compound & space group & system & method & remark & E_strained − E_unstrained [meV atom⁻¹] \\
\hline
tetragonal Au₂Ti & I4/mmm & +1.5% biaxial strain in the (110) plane, other dimensions held & GGA-PBEsol & doubtful & 8.752 \\